the Zr vacancy on Al/Zr-terminated L12 Zr3Al(100), top atoms shifted to the lowest form found in the cut's own cell | r²SCAN (remark: not checked against measurements; uses lower magnetic states in which it wasn't relaxed) | E_f,eff (300 °C, stoichiometric bulk reference): 1.47 eV
aluminum vacancy on the Al/Ru-terminated (110) face of RuAl in the CsCl structure, ideal bulk-truncated surface | GGA-PBEsol (remark: not checked against measurements; its lowest form is Ru vacancy plus Ru on Al's site; uses lower magnetic states in which it wasn't relaxed) | E_f,eff (300 °C, stoichiometric bulk reference): 1.49 eV
the Li vacancy on Al/Li-terminated L12 Al3Li(110), top atoms shifted to the lowest form found in the cut's own cell | RPBE (remark: not checked against measurements; this form of the face wouldn't be stable in equilibrium) | E_f,eff (300 °C, stoichiometric bulk reference): 0.47 eV
the Rh adatom on Si-terminated MnP-type RhSi(001), ideal cut, lowest-energy termination | RPBE (remark: not checked against measurements; its lowest form is Si vacancy plus Si adatom plus Rh adatom; may depend on the cell's size; may not be converged with the cell's size; this ideal face wouldn't be stable in equilibrium) | E_f,eff (300 °C, stoichiometric bulk reference): 0.15 eV
CuAl2 (I4/mcm), Al vacancy | GGA-PBEsol (remark: the same calculation in r2SCAN missed its lab check on diffusion in compounds) | defect formation energy (effective), E_f^eff, for the on-stoichiometry crystal at 300 °C: 1.35 eV
HfAl (Cmcm), Al vacancy | r²SCAN (remark: this method missed its lab check on diffusion in compounds) | defect formation energy (effective), E_f^eff, for the on-stoichiometry crystal at 300 °C: 2.27 eV
Al₂Ca (Fd3̄m), Al_Ca–V_Ca defect complex | RPBE (remark: the same calculation in r2SCAN missed its lab check on diffusion in compounds) | defect formation energy (effective), E_f^eff, for the on-stoichiometry crystal at 300 °C: 2.53 eV
YSi (Cmcm), Si vacancy | r²SCAN (remark: this method missed its lab check on diffusion in compounds; uses lower magnetic states in which it wasn't relaxed) | defect formation energy (effective), E_f^eff, for the on-stoichiometry crystal at 300 °C: 2.08 eV
Ru adatom on Ru/Si-terminated Pnma Ru2Si(010), ideal bulk-truncated surface | r²SCAN (remark: not checked against measurements; its lowest form is Ru on Si's site plus Si adatom; may include the magnetism of the slab's underside; uses lower magnetic states in which it wasn't relaxed; this ideal face wouldn't be stable in equilibrium) | E_f,eff (300 °C, stoichiometric bulk reference): 1.34 eV
the Lu adatom on Al/Lu-terminated L12 Al3Lu(111), ideal cut | GGA-PBEsol (remark: not checked against measurements; this ideal face wouldn't be stable in equilibrium) | E_f,eff (300 °C, stoichiometric bulk reference): 1.40 eV
the Ni adatom on Ni/Si-terminated MnP-type NiSi(010), ideal cut | RPBE (remark: not checked against measurements; its lowest form is Si vacancy plus Si on Ni's site plus 2 × Ni adatom; this ideal face wouldn't be stable in equilibrium) | E_f,eff (300 °C, stoichiometric bulk reference): 0.10 eV
Pd monovacancy on the Si termination of MnP-type PdSi(001), ideal bulk truncation, energetically most favorable termination | r²SCAN (remark: not checked against measurements; its lowest form is Si vacancy plus Pd vacancy plus Si adatom; a lower form of the defect may exist; may depend on the cell's size; this ideal face wouldn't be stable in equilibrium) | E_f,eff (300 °C, stoichiometric bulk reference): -1.58 eV
Al₂Ti (Cmmm), Al interstitial, in the setting with a < b | GGA-PBEsol (remark: not checked against measurements) | defect formation energy (effective), E_f^eff, for the on-stoichiometry crystal at 300 °C: 3.91 eV
LaSi₂ (I4₁/amd), La vacancy | r²SCAN (remark: this method missed its lab check on diffusion in compounds) | defect formation energy (effective), E_f^eff, for the on-stoichiometry crystal at 300 °C: 0.75 eV
adsorbed atomic Cu on Al/Cu-terminated CuAl(201̄) (C2/m phase), ideal cut, cell with β = 125° | GGA-PBEsol (remark: not checked against measurements; a lower form of the defect may exist; another, rearranged cut of this plane is lower; this ideal face wouldn't be stable in equilibrium) | E_f,eff (300 °C, stoichiometric bulk reference): 0.23 eV
Cu vacancy on Al/Cu-terminated D513 Cu2Al3(10-10), ideal bulk truncation, energetically most favorable termination | r²SCAN (remark: not checked against measurements; its lowest form is Cu vacancy plus Al on Cu's site plus Cu on Al's site; this ideal face wouldn't be stable in equilibrium) | E_f,eff (300 °C, stoichiometric bulk reference): -0.14 eV
Al₃Zr (Pm3̄m), Al vacancy | GGA-PBEsol (remark: the same calculation in r2SCAN missed its lab check on diffusion in compounds) | defect formation energy (effective), E_f^eff, for the on-stoichiometry crystal at 300 °C: 0.71 eV
CoSi (P2₁3), Si vacancy | GGA-PBEsol (remark: the same calculation in r2SCAN missed its lab check on diffusion in compounds) | defect formation energy (effective), E_f^eff, for the on-stoichiometry crystal at 300 °C: 1.92 eV
single silicon atom adsorbed on the Hf/Si-terminated (001) face of HfSi in the FeB structure, ideal bulk truncation, energetically most favorable termination | GGA-PBEsol (remark: not checked against measurements; this ideal face wouldn't be stable in equilibrium) | E_f,eff (300 °C, stoichiometric bulk reference): -0.44 eV
the Si adatom on Si-terminated C40 NbSi2(10-11), top atoms shifted to the lowest form found in the cut's own cell | r²SCAN (remark: not checked against measurements; this form of the face wouldn't be stable in equilibrium) | E_f,eff (300 °C, stoichiometric bulk reference): -0.23 eV
Sc adatom on the Al-terminated C15 Al₂Sc(111) surface, ideal bulk truncation, energetically most favorable termination | RPBE (remark: not checked against measurements) | E_f,eff (300 °C, stoichiometric bulk reference): 0.40 eV
Al₅W (P6₃22), W vacancy | r²SCAN (remark: this method missed its lab check on diffusion in compounds) | defect formation energy (effective), E_f^eff, for the on-stoichiometry crystal at 300 °C: 2.05 eV
Ta monovacancy on the Si termination of CuAl₂-type Ta₂Si(211), ideal bulk-truncated surface | r²SCAN (remark: not checked against measurements; may include the magnetism of the slab's underside; uses lower magnetic states in which it wasn't relaxed; another, rearranged cut of this plane is lower; this ideal face wouldn't be stable in equilibrium) | E_f,eff (300 °C, stoichiometric bulk reference): 0.11 eV
Lu surface vacancy on CrB-structured LuSi(010) with Lu termination, ideal bulk truncation, energetically most favorable termination | r²SCAN (remark: not checked against measurements; uses lower magnetic states in which it wasn't relaxed; this ideal face wouldn't be stable in equilibrium) | E_f,eff (300 °C, stoichiometric bulk reference): 0.45 eV
AuAl (P2₁/m), Au vacancy, angle between the a and c axes of 92° | GGA-PBEsol (remark: the same calculation in r2SCAN missed its lab check on diffusion in compounds) | defect formation energy (effective), E_f^eff, for the on-stoichiometry crystal at 300 °C: 0.91 eV
Al₂Lu (Fd3̄m), Al_Lu–V_Lu defect complex | RPBE (remark: the same calculation in r2SCAN missed its lab check on diffusion in compounds) | defect formation energy (effective), E_f^eff, for the on-stoichiometry crystal at 300 °C: 3.24 eV
Al surface vacancy on CsCl-structured OsAl(111) with Al termination, ideal bulk truncation, energetically most favorable termination | GGA-PBEsol (remark: not checked against measurements; its lowest form is Os vacancy plus Os on Al's site; this ideal face wouldn't be stable in equilibrium) | E_f,eff (300 °C, stoichiometric bulk reference): 0.28 eV
TiSi (Pnma), interstitial Si | RPBE (remark: not checked against measurements) | defect formation energy (effective), E_f^eff, for the on-stoichiometry crystal at 300 °C: 4.02 eV
single zirconium atom adsorbed on the Si/Zr-terminated (111) face of ZrSi in the CrB structure, ideal bulk truncation, energetically most favorable termination | GGA-PBEsol (remark: not checked against measurements; uses lower magnetic states in which it wasn't relaxed) | E_f,eff (300 °C, stoichiometric bulk reference): 2.65 eV
Zr₂Si (I4/mcm), Si_Zr–V_Zr defect complex | GGA-PBEsol (remark: the same calculation in r2SCAN missed its lab check on diffusion in compounds; its lowest form is Si vacancy plus 2 × Si on Zr's site) | defect formation energy (effective), E_f^eff, for the on-stoichiometry crystal at 300 °C: 5.66 eV
single titanium atom adsorbed on the Si/Ti-terminated (101̄0) face of Ti₅Si₃ in the Mn₅Si₃ structure, ideal bulk truncation, energetically most favorable termination | GGA-PBEsol (remark: not checked against measurements; uses lower magnetic states in which it wasn't relaxed) | E_f,eff (300 °C, stoichiometric bulk reference): 0.46 eV
Ni2Al3 (P-3m1), Al vacancy | RPBE (remark: the same calculation in r2SCAN missed its lab check on diffusion in compounds) | defect formation energy (effective), E_f^eff, for the on-stoichiometry crystal at 300 °C: 2.59 eV